1. amorphous InGaZnO4, O atom (bonded to 1 In, 1 Ga and 2 Zn; 2.48 Å from the defect) at an O vacancy holding one H (charge +1; as H on metal; the missing O was bonded to 3 In and 1 Ga; nearest metals Ga at 1.9 Å, In at 2.2 Å, In at 2.4 Å, In at 2.6 Å and Ga at 3.6 Å): r²SCAN (remark: such values missed their lab check; a learned potential made the glass) C_Q(¹⁷O) 2.09 MHz, EFG asymmetry parameter η 0.70
2. diamond cubic silicon (space group Fd-3m, No. 227), C_Si center, neutral: PBEsol C self-force constant (same in all directions) 13.6 eV/Å²
3. CH2N(ads) → HCN(ads) + H(ads) on the Ru(10-11) surface: rev-vdW-DF2 (remark: this method missed its lab check) E_TS − E_IS, with the adsorbed reactant as initial state 0.42 eV
4. S vacancy near the interface of an amorphous Al2O3 layer on a MoS2 monolayer, 1.5 Å into the monolayer MoS2 from interface 2, at a site bonded to 3 Mo, Fermi level at the VBM of monolayer MoS2, against orthorhombic S8: HSE06+D3(BJ) (remark: one site in one model; not checked against measurements) formation energy of the +1 charge state 3.34 eV, formation energy of the 0 charge state 3.47 eV, formation energy of the -2 charge state 7.01 eV
5. pair of neutral V and Co atoms in vacuum, lowest electronic state found: scalar-relativistic r2SCAN energy of the HOMO with the atoms 0.5 Å apart -4.53 eV, energy of the HOMO with the atoms 0.6 Å apart -3.98 eV, energy of the HOMO with the atoms 0.7 Å apart -4.02 eV, energy of the HOMO with the atoms 0.8 Å apart -4.15 eV, energy of the HOMO with the atoms 0.9 Å apart -3.16 eV, energy of the HOMO with the atoms 1 Å apart -3.33 eV
6. initially clean beta-Si3N4(10-10) after adsorption of 1.5 × 10¹⁴ HF molecules/cm², 1.32 nm² cell: r2SCAN+rVV10 (remark: a rebuilt layer, which a real surface needn't reach) initial mean Bader charge of surface N later bonded to 1 added H -2.28 e, avg. Bader partial charge, surface N carrying 1 added H, after modification -2.04 e, mean N–Si back-bond length before modification, for back bonds that stay intact, surface N bonded to 1 of the added H 1.614 Å, post-modification average N–Si back-bond distance (unbroken bonds) at surface N sites with 1 added H 1.690 Å
7. pristine Ru(0001) against a methylated amorphous SiO2 model of SiOCH bearing 2.8 Si-CH3 and 1.4 OH groups per nm², initial uptake of dicarbonyl(cyclopentadienyl)(ethyl)ruthenium after the inhibitor aniline (100 Pa; a layer with a one-molecule gap in each cell wherever it stays), precursor at 10 Pa: transition-state theory on rev-vdW-DF2//r2SCAN+rVV10 (no better than guessing on published processes) (remark: this method missed its lab check on sticking probabilities; first steps on ideal surfaces, not a film's selectivity; one patch of a glass that a learned potential made; the slab may have a lower form; this approach missed its lab check on selectivity; uptake on Ru(0001) may be too high; uptake on SiOCH is rough) log10 of the ratio of the uptake rate on Ru(0001) to that on SiOCH at 150 °C 14.3, log10 of the ratio of the uptake rate on Ru(0001) to that on SiOCH at 250 °C 11.8, log10 of the ratio of the uptake rate on Ru(0001) to that on SiOCH at 350 °C 10.4
8. initially clean anatase TiO2(101) after substitution of 3.4 O atoms per nm², each by 2 F, removal of one surface atom as TiF4(g), 1.16 nm² cell: rev-vdW-DF2//r2SCAN+rVV10 (remark: not checked against measurements; an upper bound) lowest removal energy found among the sites, with any ligands supplied by the surface 2.87 eV
9. antiparallel bilayer of MoS2 in AbA CbC stacking, sites lettered from the bottom, anions in capitals: r2SCAN+rVV10 interlayer spacing d (between the facing atomic planes) 3.174 Å, interlayer shear frequency ω_S in the rigid-layer model 16.6 cm-1, rigid-layer breathing mode frequency 33.6 cm-1
10. amorphous gallium-zinc oxide (1:2 Ga:Zn), Zn atom (bonded to 4 O; 2.42 Å from the defect) at interstitial H (charge +1; as a hydroxyl; nearest metals Ga at 2.4 Å, Zn at 2.4 Å, Zn at 2.4 Å, Zn at 2.7 Å and Zn at 2.9 Å): HSE06 on r2SCAN geometries (remark: such values missed their lab check; a learned potential made the glass; includes a lasting rearrangement of the glass) ⁶⁷Zn NMR quadrupolar coupling parameter C_Q -12.7 MHz
11. O vacancy decorated with 2 H atoms near the (001) interface of monoclinic HfO2 on amorphous SiO2, 1.5 Å into the monoclinic HfO2 from interface 1: HISS (remark: one site in one model; the passivant doesn't stay bonded at the defect; includes a wider rearrangement of the stack; its depth differs with its charge; the same calculation in HSE06 missed its lab check) +4/+2 transition energy with respect to the valence-band top of monoclinic HfO2 2.75 eV
12. pair of neutral Mg and Mo atoms in vacuum, lowest electronic state found, spin-unrestricted: scalar-relativistic r2SCAN number of excess majority-spin electrons at a distance of 0.9 Å 2, number of excess majority-spin electrons at a distance of 1 Å 2, number of excess majority-spin electrons at a distance of 1.1 Å 2, number of excess majority-spin electrons at a distance of 1.2 Å 2, number of excess majority-spin electrons at a distance of 1.3 Å 2, number of excess majority-spin electrons at a distance of 1.6 Å 4
13. α-cristobalite SiO2(101) with 4.9 single silanols per nm², reaction O-SiMe3* + NH2 → O-SiMe2(CH2)* + NH3 (hydrogen abstraction by a radical; following O-H* + SiMe3(NMe2) → O-SiMe3* + HNMe2; the grafted Si is bonded to one O of the surface), 1.63 nm² cell: transition-state theory on r2SCAN+rVV10 (remark: not checked against measurements; depends on whether the radical takes a hydrogen bond) log10(k/s⁻¹) from the adsorbed state at 300 °C 8.5, log10(k/s⁻¹) from the adsorbed state at 400 °C 9.2
14. pair of neutral Cr and Ta atoms in vacuum, lowest electronic state found, classical scattering by the repulsive part of the potential, by centre-of-mass energy: scalar-relativistic CCSD(T) (remark: not checked against measurements; less sure, as one determinant describes the pair poorly) cross section for momentum transfer at an energy of 100 eV 3.78 Å², cross section for momentum transfer at an energy of 300 eV 2.53 Å², cross section for momentum transfer at an energy of 1000 eV 1.49 Å², cross section for momentum transfer at an energy of 3000 eV 0.816 Å²
15. R3m-phase InGaZnO4 doped on the Zn site at Hf/(Hf + Zn) = 11.1 at.% (1.4×10²¹ Hf atoms/cm³), crystal with Ga and Zn in separate layers, periodic array of neutral dopants, at the undoped r2SCAN lattice, no spin-orbit coupling: LAK on r2SCAN geometries (remark: the same calculation in HSE06 missed its lab check) calculated shift in bandgap energy from the undoped to the doped crystal (host-like band edges) 0.149 eV
16. gas-phase dissociative ionization e⁻ + ZnMe(nBu) → ZnMe + nBu⁺ (rearranged) + 2 e⁻: CCSD(T)//ωB97X-D3(BJ) (remark: not checked against measurements) thermochemical threshold at 0 K 10.22 eV